- In₃PdSr (space group I4mm): r2SCAN meta-GGA resistivity × MFP, worst axis 16.3 ×10⁻¹⁶ Ω m²